First-principles data

Ga2AlP3 (space group P3m1), neutral P vacancy (site 4 of 6), 36-atom cell by PBEsol (remark: doubtful) => net spin magnetic moment per cell 0.250 μ_B, maximum spin magnetic moment on a single atom 0.023 μ_B
α-Si3N4, Sb(Si) center (site 2 of 2), substituted fraction x = 1/12 by mBJ => net spin magnetic moment per cell 1 μ_B, maximum spin magnetic moment on a single atom 0.243 μ_B
NaLaTi2O6 (space group I-42m, No. 121), Nb(Ti) center, 25% Nb-doped by LDA (remark: doubtful) => net spin magnetic moment per cell 0.000 μ_B, maximum spin magnetic moment on a single atom 0.000 μ_B
Y2TaNbO8 (space group P1, No. 1), P(O) center (site 3 of 8), substituted fraction x = 1/16 by PBEsol => net spin magnetic moment per cell 1 μ_B, maximum spin magnetic moment on a single atom 0.212 μ_B
LiAgTaNbO6 (space group C2), neutral Nb interstitial, 30-atom cell by PBE => net spin magnetic moment per cell 1 μ_B, maximum spin magnetic moment on a single atom 0.441 μ_B
MgV2O6 (space group C2/m, No. 12), Va(O)⁰ center (3-fold site), 27 atoms per supercell by PBEsol => net spin magnetic moment per cell 2 μ_B, maximum spin magnetic moment on a single atom 1.384 μ_B
HfSnS4 (space group P3m1, No. 156), P(S) center (site 3 of 4), substituted fraction x = 1/16 by HSEsol (remark: doubtful: a missing or small moment may come from starting with too little spin, or none) => net spin magnetic moment per cell 0.000 μ_B, maximum spin magnetic moment on a single atom 0.000 μ_B
SrLaGaO4 (space group I4mm), neutral Ga vacancy, 35-atom cell by PBEsol => net spin magnetic moment per cell 3 μ_B, maximum spin magnetic moment on a single atom 0.292 μ_B
Mg2GeSiN4 (space group Pc, No. 7), Mg(Ge)⁰ center, 32 atoms per supercell by PBE => net spin magnetic moment per cell 2 μ_B, maximum spin magnetic moment on a single atom 0.248 μ_B
ordered Ge1.5Si1.5N4 (space group C2, No. 5), C(N) center (site 2 of 4), substituted fraction x = 1/16 by PBE => net spin magnetic moment per cell 1 μ_B, maximum spin magnetic moment on a single atom 0.721 μ_B
AlBAs2 (space group P-4m2, No. 115), Vac(B)⁰ center, 32 atoms per supercell by rev-vdW-DF2 (remark: doubtful: the moment doesn't fit the electron count, so bands are partly filled on this k-mesh) => net spin magnetic moment per cell 0.777 μ_B, maximum spin magnetic moment on a single atom 0.050 μ_B
La2GaAlO6 (space group R-3, No. 148), Pb(Ga) center, substituted fraction x = 1/4 by PBE => net spin magnetic moment per cell 0.998 μ_B, maximum spin magnetic moment on a single atom 0.279 μ_B
vacancy-ordered double perovskite Rb2SnBr6 (space group Fm-3m), neutral Br interstitial, 36-atom cell by r²SCAN (remark: doubtful: the cell's symmetry or starting geometry may have kept it from a lower structure) => net spin magnetic moment per cell 1 μ_B, maximum spin magnetic moment on a single atom 0.325 μ_B
Ga5AlP6 (space group P3m1), neutral P vacancy (site 5 of 6), 48-atom cell by LDA (remark: doubtful: the moment doesn't fit the electron count, so bands are partly filled on this k-mesh) => net spin magnetic moment per cell 0.527 μ_B, maximum spin magnetic moment on a single atom 0.092 μ_B
AuBr (space group P42/ncm, No. 138), Zn(Au) center, -1.6% biaxial strain in the (001) plane, 1/16 doping by LDA (remark: doubtful: the moment doesn't fit the electron count, so bands are partly filled on this k-mesh) => net spin magnetic moment per cell 0.848 μ_B, maximum spin magnetic moment on a single atom 0.173 μ_B
In2Ga2SSe3 (space group P3m1, No. 156), Pb(In) center (site 1 of 2), 25% Pb-doped by r2SCAN+D3(BJ) (remark: doubtful) => net spin magnetic moment per cell 0.216 μ_B, maximum spin magnetic moment on a single atom 0.030 μ_B
rutile TiO2, P(O) center, substituted fraction x = 1/16 by PBE0 (remark: doubtful) => net spin magnetic moment per cell 1 μ_B
MgInAlO4 (space group R3m, No. 160), Pb(Al) center, substituted fraction x = 1/4 by PBEsol (remark: doubtful) => net spin magnetic moment per cell 0.120 μ_B, maximum spin magnetic moment on a single atom 0.017 μ_B
Al5P2As2Sb (space group Imm2, No. 44), Sn(P) center (site 1 of 2), substituted fraction x = 1/6 by LDA (remark: doubtful) => net spin magnetic moment per cell 0.315 μ_B, maximum spin magnetic moment on a single atom 0.027 μ_B
CaFCl (space group P63/mmc, No. 194), H(i)⁰ center, 24 atoms per supercell by PBE => net spin magnetic moment per cell 1 μ_B, maximum spin magnetic moment on a single atom 0.621 μ_B
Al6P5As (space group Pmm2, No. 25), Vac(P)⁰ center (site 2 of 3), 24 atoms per supercell by HSE06 (remark: doubtful) => net spin magnetic moment per cell 0.500 μ_B, maximum spin magnetic moment on a single atom 0.039 μ_B
MnPS3, neutral P vacancy in a sheet, 30-atom cell by PBEsol (remark: not the ground state; doubtful: the moment doesn't fit the electron count, so bands are partly filled on this k-mesh) => net spin magnetic moment per cell 24.5 μ_B, maximum spin magnetic moment on a single atom 3.738 μ_B
ordered AlP0.5As0.5 (space group R3m, No. 160), P(i)⁰ center, biaxially strained by -1% in the (0001) plane ({111} in cubic notation), cell of 28 atoms by LDA (remark: doubtful: the moment doesn't fit the electron count, so bands are partly filled on this k-mesh) => net spin magnetic moment per cell 0.555 μ_B, maximum spin magnetic moment on a single atom 0.168 μ_B
ordered Ge0.5Si0.5O2 (space group Cmmm, No. 65), Fe(Ge) center, substituted fraction x = 1/4 by revPBE => net spin magnetic moment per cell 2 μ_B, maximum spin magnetic moment on a single atom 1.637 μ_B